{"formula": "metal-insulator-metal stack (amorphous SiO₂, TiN(001) electrodes, O excess of 1.7 atoms/nm²)", "case": "O atom (bonded to 2 Si at 1.57 to 1.59 Å with an angle of 154°; 2.5 Å from the defect's centre; 3.4 Å into the amorphous SiO2 from the electrode's outer plane) at interstitial O (1.8 Å into the amorphous SiO2 from the electrode's outer plane) in a stack", "xc": "LAK ΔSCF on r²SCAN geometries", "remark": "atoms' shifts narrowly missed their lab check; one small model of the interface; the shift's zero is unsure by a few tenths of an eV", "O 1s core-level shift relative to the mean binding energy 3 to 5.5 Å from the metal in defect-free amorphous SiO₂ [eV]": -0.36}
{"formula": "cubic Si (silicon)", "sg": "Fd-3m, cubic", "case": "substitutional Ir on the Si site at the interstitial-type Frank partial dislocation, Burgers vector 1/3⟨111⟩, line along ⟨110⟩, fault plane (111), core structure: 5/7 ring, with every atom fourfold, one defect per 15.4 Å of line", "xc": "HSE06 on r²SCAN geometries", "remark": "the same calculation in r2SCAN missed its lab check", "Eb to the dislocation (Eb > 0 attractive), EF at midgap, q_core = -1, q_bulk = +1 [eV]": 1.22, "binding energy to the dislocation in charge state +1 (positive = attractive) [eV]": 1.01, "binding energy to the dislocation in charge state 0 (positive = attractive) [eV]": 1.18, "binding energy to the dislocation in charge state -1 (positive = attractive) [eV]": 1.60}
{"formula": "vitreous Si₄O₅N₂", "case": "reaction Si-N + HCl → Si-Cl + H-N of one molecule with one Si-N bond, via the lowest-energy TS located among the bonds studied", "xc": "PBE0-D3(BJ) on r²SCAN+rVV10 geometries", "remark": "barely checked against measurements; a learned potential made the glass; probably about 0.2 eV too low, to judge by coupled cluster on molecules; the attacked bond doesn't fully break", "transition-state energy above the molecule's lowest state beside the bond [eV]": 0.06}
{"formula": "iridium interstitial in amorphous GeS₂", "case": "averaged over the lowest-energy site in each cell", "xc": "DFT-r2SCAN", "remark": "not checked against measurements; a learned potential made the glass; the guest binds to a flaw of the glass in some cells; charge or spin leaves the guest in some cells; a charge between them is left out, as it didn't stay on the guest; inside a band", "(3+/1+) transition level above the valence band [eV]": -0.48}